Simulation summary

* BaGaSnSb3 [P21/m], (010) surface, 6.7 Å film: PBEsol density of states within about 0.2 eV of the Fermi level 0.414 states/eV per atom